DFT results

RuCo5(001) surface (P2/m, No. 10), 6.2 Å thick layer
functional: r2SCAN
remark: doubtful: it includes the strain energy of another functional's geometry
surface energy: 2.52 J m⁻²